Computed values

| Formula | Symmetry | Theory | Result |
|---|---|---|---|
| CsPuP2S7 | P21/c | r²SCAN+rVV10 | opposite-spin valence band edge below the VBM 1.07 eV; conduction band edge splitting ΔE$_{c}$ between spin channels 1.03 eV |
| tetragonal TiV$_{4}$Al$_{5}$ | P4/mmm | r2SCAN | N(E$_{F}$) 0.49 per eV per atom |
| monoclinic BaGeMoO$_{5}$ | C2/c | r²SCAN+U shifted to the HSE06 gap | threshold energy for direct absorption of 10 per micrometer 1.23 eV; limiting efficiency of a 0.5-micrometre-thick solar cell based on the direct absorption spectrum 30.0 % |
| Mg2Ag5Al3 | C2/m | r2SCAN | average QTAIM charge of Mg 1.57 e; average QTAIM charge of Ag -1.03 e; average QTAIM charge of Al 0.68 e |